Computed values

We ran r2SCAN meta-GGA on CaO [Fm-3m] (in shear on (111) along [11-2], other stresses relaxed) (remark: past the first instability in r2SCAN) and found that its min. Ca-O distance at max. stress (neighbors defined at zero strain) is 2.12 Å and its d_max(Ca–O) at peak stress over pairs that are neighbors at zero strain is 2.81 Å.